Computed values

According to PBEsol (partly with r²SCAN force constants) + T-matrix and Boltzmann transport, the O_i defect in zinc-blende InP (neutral, 1e20 defects/cm³) (remark: the same calculation in r2SCAN missed its lab check; rough, as an atom is too loosely held to be harmonic) has a lattice thermal conductivity at 300 K (free paths limited by boundaries to 20 nm) of 3.61 W/(m K), a lattice thermal conductivity at 300 K (free paths limited by boundaries to 100 nm) of 7.50 W/(m K) and a lattice thermal conductivity at 300 K (free paths limited by boundaries to 1000 nm) of 13.0 W/(m K).
According to r²SCAN+rVV10, the reaction N-H* + Hf(MeCp)2Me(OMe) → N-Hf(MeCp)2(OMe)* + CH4 (Hf(MeCp)2Me(OMe) = methoxo(methyl)bis(methylcyclopentadienyl)hafnium) at a full inhibitor layer of acetylacetone (enol) (bound by Hacac + NH2* → C5H7O2* + NH3; 3.4 per nm²), less one molecule per cell, on a-Si3N4 with 4.3 NH2/nm² and 4.3 NH/nm² (1.16 nm² cell) (remark: not checked against measurements; its edge-sharing tetrahedra may be unusually reactive; one patch of a glass that a learned potential made; the separated products may be too high; the slab has a lower form) has a reaction energy (from the separated reactants to the separated products) of -0.09 eV.